Computed values

an O vacancy with added N near the interface of amorphous SiO2 on amorphous InGaZnO4 (model 2), 0.5 Å into the amorphous InGaZnO4 from interface 2 / hybrid DFT (HSE06) (remark: one site in one model; this method missed its lab check) / isotropic 14N hyperfine parameter at the most spin-polarized atom in charge state 0 27.8 MHz
O vacancy with added N near the amorphous Al<sub>2</sub>O<sub>3</sub>/amorphous InGaZnO<sub>4</sub> interface, 0.7 Å into the amorphous InGaZnO4 from interface 2 / hybrid DFT (HSE06) (remark: one site in one model; this method missed its lab check) / isotropic 14N hyperfine parameter at the most spin-polarized atom in charge state +3 21.2 MHz